First-principles data

KWO$_{3}$ (Pm$\bar{3}$m, no. 221) by r2SCAN → D(E) averaged from about 0.2 eV below to about 0.2 eV above E$_{F}$ 0.202 states/eV per atom